First-principles data

crystal; symmetry; system; functional; cell volume per atom [Å3/atom]
TaPt₂Te₆; C2/m, no. 12; at 4.5 gigapascals; r²SCAN+D3(BJ); 24.5